Calculated properties

At the PET-OMat-S+D3(BJ) (machine-learned potential) level, Sr2SeBr2 (R-3m) shows a bulk modulus B_0 of 21 GPa.
According to r2SCAN meta-GGA, BiCaCu (P63mc, no. 186) (remark: doubtful: it relaxed to a cell whose proportions differ from the given one's by over 8%) has a bulk modulus B_0 of 43 GPa.